Simulation summary

When Re on Cd's site in zinc-blende CdTe (F-43m) (charge +1, atom: Cd with 4 Te at 2.82 to 2.93 Å, 4.6 Å from the defect) is calculated with PBEsol ΔSCF on r2SCAN geometries (remark: such values missed their lab check, which had only other elements), the Cd 3d XPS chemical shift relative to the defect-free host is 0.17 eV.